Calculated properties

Crystal, Case, Method, Remark, Result
4H-SiC, "Ti-Cl pair (Ti_Si–Cl_C), 4H polytype, charge +1, spin 1, on the quasi-cubic site of C and the quasi-cubic site of Si, about Cs symmetry, nucleus: Ti with 4 C at 1.96 to 2.38 Å, 1 Cl at 2.41 Å and 1 Si at 2.63 Å, part of the defect and with the most spin", DD-PBE0 on HSE06 geometries, "transition-metal guests' couplings missed their lab check; the ground state is unsure; the orbital term is left out, and may be large", ⁴⁷Ti anisotropic hyperfine coupling b (A∥ = a + 2b) 5.68 MHz
La-doped HfO2/SiO2 on Si(001), Si atom (bonded to 3 O at 1.56 to 1.66 Å and 1 F at 1.66 Å; bonded to the added F; 0.6 Å into the amorphous HfO2 from the SiO2/HfO2 interface nearest the channel's upper face) at an O vacancy with added F (charge +1; at the SiO2/HfO2 interface nearest the channel's upper face) in a stack, r2SCAN ΔSCF on HSE06 geometries, atoms' shifts narrowly missed their lab check; one small model of the interface; a final state kept from drawing electrons into an empty level; the frozen core made Si's shifts 12% too large in test molecules; includes this model's interface dipole, Si 2p core-level shift relative to the mean binding energy inside defect-free Si 4.38 eV
F-terminated amorphous Al₂O₃ (7.2 F nm⁻²), "C atom (bonded to 3 H and Pt; one of 3 alike) of intact adsorbed Pt(MeCp)Me3, coverage 0.90 per nm²", PBEsol ΔSCF on r2SCAN+rVV10 geometries, "not checked against measurements; one small patch, and a learned potential made the glass; the surface is metastable, as it has a lower form", core-level C 1s binding-energy shift (relative to C bonded to 3 H and Pt in gaseous Pt(MeCp)Me3) 0.69 eV
amorphous In-Ga oxide (In:Ga = 1:2), metal with a share of the trapped electrons at interstitial H (charge -1; with two electrons trapped on metals), HSE06 on r2SCAN geometries, "such values missed their lab check, which had only other elements; a learned potential made the glass; some sites may ionize in a larger cell; some sites aren't minima in HSE06; most sites include a lasting rearrangement of the glass; most sites are probably less stable than at charge +1", average absolute ¹¹⁵In quadrupole coupling constant C_Q for the 10 sites where In is bonded to 5 O 266 MHz
"one incorporated water molecule, molecular or as an OH pair, in amorphous Ga-Zn-O with atomic ratio Ga:Zn = 5:1", "at a site beside a void where it rests at charge 0 as a whole molecule, with O bonded to Ga at 1.96 Å", DD-PBE0, "a learned potential made the glass; not checked against measurements, and a related check on crystals missed; one site in one model", reaction energy for dissociation of the molecule into two hydroxyls 0.28 eV
a-In–Ga–Zn–O with cation ratio In:Ga:Zn = 2:3:1, "O atom (bonded to 1 In and 2 Ga; to 2 In and 2 Ga without the defect; 3.48 Å from the defect) at interstitial H (charge +1; as a hydroxyl; nearest metals Ga at 2.5 Å, In at 2.6 Å, Ga at 2.7 Å, In at 2.9 Å and Ga at 2.9 Å)", r2SCAN meta-GGA, "not checked against measurements; a learned potential made the glass; without the cell's charged background, about 0.2 eV higher per unit of positive charge; with the core hole its sign may differ", "initial-state O 1s binding energy relative to the average for oxygen in the defect-free film 0.78 eV; initial-state contribution to the O 1s binding energy shift, referenced to the same atom with no defect present 0.01 eV"
the reaction Ta(CH3)Cl2* → Ta(CH3)Cl* + Cl* on N-terminated ε-TaN(10-11), -, r2SCAN+rVV10//rev-vdW-DF2, this method puts whole depositions too far uphill, ΔrE for separately adsorbed species -0.51 eV
F-covered α-quartz SiO₂(0001) at 9.7 F nm⁻², "etch step (*O)SiF3 + Cl2(g) → *OCl + SiClF3(g) (Cl2 breaking the last Si-O back bond; once the site has reacted with 1 HF), 1.44 nm² cell", transition-state theory on ωB97M-V//r2SCAN+rVV10 with a CCSD(T) cluster correction, r2SCAN+rVV10 missed its lab check on barriers; a lower path may exist, log10 of the reaction rate per free site (s⁻¹) from the gas at 1 Torr and 25 °C -50.2; log10 of the reaction rate per free site (s⁻¹) from the gas at 1 Torr and 250 °C -27.8; log10 of the reaction rate per free site (s⁻¹) from the gas at 1 Torr and 600 °C -15.7; log10 of the rate constant (s⁻¹) from the adsorbed state at 25 °C -43.9; log10 of the rate constant (s⁻¹) from the adsorbed state at 250 °C -20.3